Within DFT (LDA), Nb3VTe8 [R-3m] (remark: not the ground state) is found to have a DOS within ~0.4 eV of E_F of 0.675 states/eV per atom, a spin polarisation in the vicinity of the Fermi level of 4.11 % and a maximum site-projected spin moment of 1.133 μ_B.
Within DFT-r2SCAN, the (110) Nb₃MoRu₂ surface [P4/mmm, tetragonal] (4.5 Å thick film) is found to have an average nearest-neighbor distance of 2.571 angstrom, a height difference between the highest and lowest nuclei in the film of 2.213 angstrom and a minimum distance between any two atoms of 2.546 angstrom.
Within r2SCAN+D3(BJ), neutral interstitial Rb in RbKSe₅ [Cm, monoclinic] (28 atoms per supercell, pure elements as reference) is found to have a formation enthalpy of -0.33 eV.
the (110) Ba₃CuIn surface [C2/m, monoclinic] (8.4 Å thick film) was studied in DFT-r2SCAN, where its surface energy per unit area equals 0.35 J m-2.
the (001) ordered Zr₀.₅Ti₀.₅N surface [I4₁/amd, tetragonal] (4.4 Å thick film) was studied in DFT-HSE06, where its DOS within ~0.2 eV of E_F equals 0.440 states/eV per atom.
Within HISS, the (110) surface of InGa2As3 [C2221] (11.0 Å film) is found to have a theoretical direct band gap of 1.777 eV.
the (101) Pt₄NiAg surface [P4/mmm, tetragonal] (10.7 Å thick film) was studied in DFT-HSE06, where its net spin moment equals 0.34 Bohr magnetons per atom.
Within DFT-HSE06, LaAu₂ZnAl₂ [P-3m1, trigonal] (remark: doubtful: it includes the strain energy of another functional's geometry) is found to have a ΔH_f of -0.61 eV atom⁻¹.
the (100) MnAuZn₂ surface [I-4m2, tetragonal] (4.0 Å thick film) was studied in DFT-PBEsol, where its net spin moment equals 1.04 Bohr magnetons per atom.
Within MEAM (force field), Co₂Ni₃ [R-3m, rhombohedral] (remark: without LO-TO splitting) is found to have a maximum zone-center phonon frequency (no LO-TO splitting) of 295 cm-1.
Within v2-sregTM, a freestanding sheet of PdP₂S₆ [C2, monoclinic] (3-layer-thick film) is found to have an E_vac − E_CBM of 5.45 eV.
Al₄B₄N₇P [Pm, monoclinic] was studied in DFT-PBEsol, where its DOS within ~0.4 eV of E_F equals 0.101 states/eV per atom.